{"formula": "CdHgSe₂", "sg": "P3m1, No. 156", "case": "(112̄0) slab, 4.4 Å film", "xc": "GGA-PBE", "nearest-neighbor distance averaged over all atoms [angstrom]": 2.596, "z_max − z_min of the slab's atomic positions [angstrom]": 2.621, "shortest nearest-neighbor distance [angstrom]": 2.593}
{"formula": "NiAs-type vanadium phosphide", "case": "(101̄0) slab, 10.7 Å film", "xc": "GGA-PBEsol", "nearest-neighbor distance averaged over all atoms [angstrom]": 2.338, "z_max − z_min of the slab's atomic positions [angstrom]": 9.855, "shortest nearest-neighbor distance [angstrom]": 2.290}
{"formula": "marcasite chromium diantimonide", "case": "(010) slab, 13.8 Å film", "xc": "GGA-PBE", "remark": "not the ground state", "nearest-neighbor distance averaged over all atoms [angstrom]": 2.731, "z_max − z_min of the slab's atomic positions [angstrom]": 12.71, "shortest nearest-neighbor distance [angstrom]": 2.694}
{"formula": "LuYO₃", "sg": "P3m1, No. 156", "case": "(112̄0) slab, 3.6 Å film", "xc": "GGA-PBEsol", "nearest-neighbor distance averaged over all atoms [angstrom]": 2.072, "z_max − z_min of the slab's atomic positions [angstrom]": 2.194, "shortest nearest-neighbor distance [angstrom]": 2.039}
{"formula": "HfWC", "sg": "P3m1, No. 156", "case": "(112̄0) slab, 4.6 Å film", "xc": "GGA-PBEsol", "nearest-neighbor distance averaged over all atoms [angstrom]": 2.087, "z_max − z_min of the slab's atomic positions [angstrom]": 3.146, "shortest nearest-neighbor distance [angstrom]": 2.002}
{"formula": "indium antimonide (InSb)", "case": "(100)-oriented film, about 8 Å thick, with Bi for the outermost Sb", "xc": "GGA-PBEsol", "nearest-neighbor distance averaged over all atoms [angstrom]": 3.063, "geometric thickness (center to center of the outermost atoms) [angstrom]": 6.071, "distance from a substituent to the closest unsubstituted atom of the slab [angstrom]": 3.067}
{"formula": "HgZnF₄", "sg": "Cmmm, No. 65", "case": "(100) slab, 14.0 Å film", "xc": "LDA", "nearest-neighbor distance averaged over all atoms [angstrom]": 2.043, "z_max − z_min of the slab's atomic positions [angstrom]": 13.15, "shortest nearest-neighbor distance [angstrom]": 1.935}
{"formula": "alpha-iron", "case": "(111) slab, 7.2 Å film", "xc": "GGA-PBEsol", "nearest-neighbor distance averaged over all atoms [angstrom]": 2.348, "z_max − z_min of the slab's atomic positions [angstrom]": 6.237, "shortest nearest-neighbor distance [angstrom]": 2.321}
{"formula": "W₃MoSi₈", "sg": "Cmmm, No. 65", "case": "(010) slab, 7.8 Å film", "xc": "r²SCAN", "nearest-neighbor distance averaged over all atoms [angstrom]": 2.523, "z_max − z_min of the slab's atomic positions [angstrom]": 6.304, "shortest nearest-neighbor distance [angstrom]": 2.500}
{"formula": "WMoSi₄", "sg": "C2/m, No. 12", "case": "(100) slab, 15.6 Å film", "xc": "GGA-PBEsol", "nearest-neighbor distance averaged over all atoms [angstrom]": 2.565, "z_max − z_min of the slab's atomic positions [angstrom]": 14.18, "shortest nearest-neighbor distance [angstrom]": 2.519}
{"formula": "tungsten mononitride (WN)", "sg": "P6₃mc, No. 186", "case": "(101̄0) slab, 5.0 Å film", "xc": "LDA", "nearest-neighbor distance averaged over all atoms [angstrom]": 1.894, "z_max − z_min of the slab's atomic positions [angstrom]": 3.409, "shortest nearest-neighbor distance [angstrom]": 1.894}
{"formula": "RuIr", "sg": "C2/m", "case": "(100) surface, 17.5 Å film", "xc": "GGA-PBEsol", "nearest-neighbor distance averaged over all atoms [angstrom]": 2.643, "z_max − z_min of the slab's atomic positions [angstrom]": 15.23, "shortest nearest-neighbor distance [angstrom]": 2.607}
{"formula": "GaAlNP", "sg": "P3m1, No. 156", "case": "(112̄0) slab, 5.2 Å film", "xc": "LDA", "nearest-neighbor distance averaged over all atoms [angstrom]": 2.013, "z_max − z_min of the slab's atomic positions [angstrom]": 4.357, "shortest nearest-neighbor distance [angstrom]": 1.785}
{"formula": "Ag2GeS3", "sg": "Cmc21", "case": "(010) surface, 6.9 Å film", "xc": "GGA-PBEsol", "nearest-neighbor distance averaged over all atoms [angstrom]": 2.271, "z_max − z_min of the slab's atomic positions [angstrom]": 4.472, "shortest nearest-neighbor distance [angstrom]": 2.123}
{"formula": "wurtzite indium nitride", "case": "(112̄0) slab, 5.3 Å film", "xc": "GGA-PBEsol", "nearest-neighbor distance averaged over all atoms [angstrom]": 2.087, "z_max − z_min of the slab's atomic positions [angstrom]": 3.625, "shortest nearest-neighbor distance [angstrom]": 2.060}
{"formula": "orthorhombic zinc germanium nitride", "sg": "Pna2₁, No. 33", "case": "(010) slab, 6.4 Å film", "xc": "GGA-PBEsol", "nearest-neighbor distance averaged over all atoms [angstrom]": 1.843, "z_max − z_min of the slab's atomic positions [angstrom]": 5.189, "shortest nearest-neighbor distance [angstrom]": 1.762}